DFT results

hexagonal CuGaU(11-20) slab [P63/mmc, no. 194], 9.1 Å thick film
functional: r²SCAN
surface energy: 1.49 J/m2

tetragonal GaSiSr [I41md, no. 109], neutral Ga vacancy, 30-atom cell, chemical potentials of the pure elements
functional: r²SCAN
formation energy: 0.98 eV

hexagonal Bi3Sr5 [P63/mcm, no. 193], Y-for-Sr substitution (3-fold site), 1-in-20 replacement
functional: r²SCAN
substitution energy: 0.71 eV

monoclinic Al4AsGaP4(010) slab [Cm, no. 8], 7.8 Å thick film
functional: r²SCAN+D4
electron affinity: 4.22 eV

rhombohedral Co4Ga3Zn(11-20) slab [R-3m, no. 166], 4.0 Å thick film
functional: HISS
remark: doubtful: it includes the strain energy of another functional's geometry
surface energy: 0.30 J/m2

monoclinic BaClN3 [P21/m, no. 11], neutral Ar interstitial, 30-atom cell, chemical potentials of the pure elements
functional: r²SCAN+rVV10
formation energy: 2.04 eV

triclinic ordered Sn0.125Ge0.3125Si0.5625 [P1, no. 1], neutral Sn vacancy (next to 1 Ge and 3 Si), 32-atom cell, chemical potentials of the pure elements
functional: vdW-DF-C09
remark: doubtful: it includes the strain energy of another functional's geometry
formation energy: 1.23 eV

Hf2Pt2S3Se5, neutral S-on-Pt antisite defect in a sheet, supercell of 36 atoms
functional: HISS
remark: doubtful
electron affinity: 4.68 eV